We ran r2SCAN on Ca2RhAs2 (C2/m) and found that its Rh 4d electron count per atom (filled states) is 8.5, its occupied Rh 4d band centre relative to EF is -2.79 eV, its As 4s electron count per atom (filled states) is 1.7, its occupied As 4s band centre relative to EF is -11.05 eV, its As 4p electron count per atom (filled states) is 4.2 and its occupied As 4p band centre relative to EF is -3.03 eV.

We ran r2SCAN+U on PbCo2(HPO3)3 (Cm) and found that its Pb 6s electron count per atom (filled states) is 1.9, its lead 6s band centre (filled states only, valence band top at zero) is -5.33 eV, its Pb 6p electron count per atom (filled states) is 0.8, its lead 6p band centre (filled states only, valence band top at zero) is -3.79 eV, its Co 3d electron count per atom (filled states) is 7.2 and its cobalt 3d band centre (filled states only, valence band top at zero) is -2.37 eV.

When the strontium manganese rhenium nitride Sr2MnReN4 (Pmmn) is calculated with r2SCAN, the Mn 3d electron count per atom (filled states) is 5.3, the occupied Mn 3d band centre relative to EF is -3.76 eV, the Re 5d electron count per atom (filled states) is 4.5, the occupied Re 5d band centre relative to EF is -6.24 eV, the N 2p electron count per atom (filled states) is 4.3 and the occupied N 2p band centre relative to EF is -4.90 eV.

We ran r2SCAN+rVV10 on the barium magnesium arsenide Ba2MgAs2 (P2_1/c) and found that its Ba 5p electron count per atom (filled states) is 6.0, its barium 5p band centre (filled states only, valence band top at zero) is -13.04 eV, its As 4s electron count per atom (filled states) is 1.8, its arsenic 4s band centre (filled states only, valence band top at zero) is -9.15 eV, its As 4p electron count per atom (filled states) is 5.0 and its arsenic 4p band centre (filled states only, valence band top at zero) is -1.10 eV.

When Ni12SiSb3 (P4/mmm) is calculated with r2SCAN, the Sb 5p electron count per atom (filled states) is 3.5 and the occupied Sb 5p band centre relative to EF is -5.58 eV.

When the barium calcium tungsten nitride Ba2CaWN4 (Pmmn) is calculated with r2SCAN, the Ba 5p electron count per atom (filled states) is 5.9, the barium 5p band centre (filled states only, valence band top at zero) is -12.21 eV, the W 5d electron count per atom (filled states) is 3.7, the tungsten 5d band centre (filled states only, valence band top at zero) is -3.34 eV, the N 2p electron count per atom (filled states) is 4.4 and the nitrogen 2p band centre (filled states only, valence band top at zero) is -1.99 eV.

When Na3VP3O9N (P2_13) is calculated with r2SCAN+U, the N 2p electron count per atom (filled states) is 4.4 and the nitrogen 2p band centre (filled states only, valence band top at zero) is -5.66 eV.

When the nickel iridium germanide Ni3IrGe2 (Pmc2_1) is calculated with r2SCAN, the Ge 4p electron count per atom (filled states) is 3.0 and the occupied Ge 4p band centre relative to EF is -4.92 eV.